Cl⁻ + WOCl3(OH2)⁺ ion-pair channel of gas-phase WOCl4(OH2) under electron impact
functional: ωB97M-V//ωB97X-D3(BJ)
remark: not checked against measurements
thermodynamic threshold energy at 0 K: 6.98 eV

the reaction AlHI2* → AlHI* + I* on Al/Ni-terminated NiAl(110)
functional: RPBE//rev-vdW-DF2
remark: this method puts whole depositions too far uphill
ΔE of reaction with adsorbates at infinite separation: -0.07 eV

aqueous-phase scission of the germanium–oxygen bond in GeCl(OH)2-OGeH3 (a molecular model for GeO2) by HCl, 3 more waters included explicitly, 1 mol dm⁻³ etchant with its components already associated, proceeds associatively
functional: PBE0-D3(BJ)/SMD//B3LYP-D4
remark: this method missed its lab check; in ωB97M-V/SMD it lies below a neighboring minimum, so is no barrier from that side
Gibbs free energy of the second transition state (H transfer) relative to the separated reactants at 25 °C: 21.1 kJ mol⁻¹

gaseous LaCl2I⁻, doublet, anion of: dichloroiodolanthanum
functional: ωB97X-D3(BJ)
Hirshfeld atomic charge of La: 0.26 e
Hirshfeld charge per Cl atom: -0.42 e
Hirshfeld atomic charge of I: -0.41 e
Hirshfeld spin density on La: 0.94
unpaired spin population on each chlorine from Hirshfeld analysis: 0.02
Hirshfeld spin density on I: 0.03